Computed values

HSE06 on r²SCAN+rVV10 geometries run on Si-substituted Zn0.67Mg0.33O in the zinc blende structure, 2.08% of cation sites, charge-balanced by empty cation sites (2.08% of cation sites), stress-free, one quasi-random Zn30Mg16SiO48 cell (remark: not checked against measurements) finished: ΔE_v relative to wurtzite (anion alignment) = -0.18 eV, E_CBM − E_CBM(wurtzite), aligned at the anions = -0.16 eV
HSE06 on r²SCAN+rVV10 geometries run on cation-deficient rocksalt ZnO with 4.17% Ge and 4.17% compensating vacancies on the cation sublattice, stress-free, one quasi-random Zn44Ge2O48 cell (remark: not checked against measurements) finished: ΔE_v relative to wurtzite (anion alignment) = -0.25 eV, E_CBM − E_CBM(wurtzite), aligned at the anions = 0.27 eV
HSE06 on r²SCAN+rVV10 geometries run on rock salt GaN with P on 2.08% of the anion sites, stress-free, Ga48PN47 cell (remark: not checked against measurements) finished: ΔE_v relative to wurtzite (anion alignment) = 0.14 eV, E_CBM − E_CBM(wurtzite), aligned at the anions = -1.39 eV
HSE06 on r²SCAN+rVV10 geometries run on indium and gadolinium co-doped zinc blende AlN, 12.5 at.% In and 12.5 at.% Gd on the cation sublattice, stress-free, one quasi-random Al36In6Gd6N48 cell (remark: not checked against measurements; 4f levels left out) finished: ΔE_v relative to wurtzite (anion alignment) = -0.03 eV, E_CBM − E_CBM(wurtzite), aligned at the anions = -0.15 eV